[DFT (PBE)] Co4 La1 Mn1 (Cmmm): formation energy = 0.01 eV/atom
[r2SCAN meta-GGA] Fe2 P3 Ti3 V1 (Amm2): density = 5.76 g/cm³, cohesive energy = 5.29 eV/atom, states at Fermi level = 0.454 per eV per atom
[r²SCAN+rVV10] MgIrO3 (P-1): density = 8.42 g/cm³, cohesive energy = 5.26 eV/atom
[r²SCAN+U] Li2 Mn2 O12 S3 (I-4), element: Li: mean binding energy of the Li = 4.38 eV per atom, mean voltage for removing all the Li = 4.38 V, swelling with the Li, against the emptied crystal = 9.4 %, mean voltage of taking out all its Li = 4.38 V
[r2SCAN meta-GGA] Cr1 Li2 Mo1 S4 (P2/c): net magnetic moment = 0.00 μB/atom
[r²SCAN+rVV10] Ag2 Br6 Sn1 (R-3): volume = 28.3 Å³/atom
[r²SCAN+U] Sr2PbO4-type manganese orthogermanate: net magnetic moment = 0.00 μB/atom
[r2SCAN meta-GGA] Al2 Mn3 Ta1 (I4/mmm): net magnetic moment = 1.38 μB/atom